Computed values

| formula | case | functional | remark | result |
|---|---|---|---|---|
| a free-standing (111) film of 6 cation layers cut from polar orthorhombic (Pca21) ZrO2 | polar axis c, with 1 × (OH⁻ added on the positive face and H⁺ added on the negative face), doped with 1 Si for Zr per 46 Å² cell, dopants in the outermost cation layer at the polarization's negative face | r2SCAN on r2SCAN+rVV10 geometries | not checked against measurements; includes a lasting rearrangement of the host; sensitive to the arrangement of H | change on doping in the vacuum-level step (polarization's positive face minus polarization's negative face) -0.80 eV |
| Si•(O₂Si) dangling bond near the Si(110)/SiO2 boundary | 1.4 Å into the amorphous SiO2 from interface 1, total charge 0, reaction: among the atoms of Si• + H2S, a step that breaks S-H and forms Si-H | r2SCAN | one path at one site in one model; a more direct path may be much lower; not checked against measurements | energy of the transition state relative to the neutral dangling bond alone and H2S in the gas 0.74 eV |